Calculated properties

Calculations on a regular O atom near the interface of amorphous SiO2 on amorphous InGaZnO4 (4.3 Å into the amorphous InGaZnO4 from interface 2, total charge +1, reaction: O-H → H on another O, sought towards the channel's middle) with r2SCAN + harmonic transition-state theory (remark: one path at one site in one model; only H's modes are counted; no tunnelling; not checked against measurements) yield a forward H/D kinetic isotope effect at 125 °C of 3.8 and a forward H/D kinetic isotope effect at 400 °C of 2.4. Calculations on P at an interstitial site (P(i)) in alpha-alumina (charge +3) with DFT (PBEsol) yield a P–O distance to the 3 nearest O neighbors of 1.61 Å, a radial force constant k_r between P and each of its 3 nearest O neighbours of 22.7 eV/Å², a nearest-neighbor P–Al distance of 2.24 Å and a spring constant for stretching between phosphorus and the closest aluminum atom of 14.9 eV/Å². With DFT (r2SCAN), we obtain for chlorine adsorption system on fcc copper (100) with one adsorbed atom per cell (102 Å² surface cell) a mean Cu–Cl bond distance across the interface between added atoms and substrate of 2.46 Å. With DFT (PBEsol), we obtain for the Σ11 (110) twist grain boundary in bcc W (remark: the same calculation in r2SCAN missed its lab check) a σ_GB (grain boundary energy) of 1.359 J/m^2. Calculations on the reaction Ta((CH3)3CN)(N(CH3)2)2* → Ta((CH3)3CN)(N(CH3)2)* + N(CH3)2* on Al-terminated Al3Ta(110) with rev-vdW-DF2 (remark: this method missed its lab check) yield an E_TS − E_IS, with the adsorbed reactant as initial state of 0.68 eV. Calculations on an O atom (bonded to 2 In and 1 Ga; 3.21 Å from the defect) at an O vacancy holding one H (charge +1; as H on metal; the missing O was bonded to 3 In; nearest metals In at 2.0 Å, In at 2.2 Å, In at 2.5 Å, Ga at 3.4 Å and In at 3.4 Å) in amorphous In-Ga oxide (In:Ga = 1:1) with LAK on r2SCAN geometries (remark: such values missed their lab check; a learned potential made the glass) yield a NQCC C_Q for ¹⁷O of 3.16 MHz. Calculations on rhodium (Rh) (Fm-3m, No. 225) (in biaxial tension in (111), equal strains in the plane, free along its normal) with RPBE yield an in-plane Cauchy stress (σ_1 + σ_2)/2 under 0.8% biaxial strain of 4.03 GPa, an in-plane Cauchy stress (σ_1 + σ_2)/2 under 2% biaxial strain of 9.33 GPa, an in-plane Cauchy stress (σ_1 + σ_2)/2 under 4% biaxial strain of 16.5 GPa, an in-plane Cauchy stress (σ_1 + σ_2)/2 under 6% biaxial strain of 21.6 GPa and an in-plane Cauchy stress (σ_1 + σ_2)/2 under 8% biaxial strain of 25.2 GPa. With HSE06-D3(BJ)//r2SCAN+rVV10, we obtain for the reaction GeH4(g) + H* → GeH3* + H2(g) (exchange with a surface group; the molecule's Ge atom gives one of its own H atoms to the leaving group, and takes the surface's) at a surface Si atom on H-terminated Si(001)-(2×1) under −1.5% biaxial strain (2.29 nm² cell) (remark: not checked against measurements; a lower path may exist) a ΔE‡ (from the adsorbed state) of 2.17 eV, a relative energy of the transition state (zero = separated reactants) of 1.89 eV, a reverse barrier height with respect to the products in their adsorbed state of 2.35 eV and an overall reaction barrier, maximum energy rise from any state to a subsequent state, including product desorption of 2.17 eV.